formula; space group; case; functional; magnetization M [μB per atom]
(110)-oriented Fe₂PdPt surface; #123; 7.7 Å film; PBE; 1.7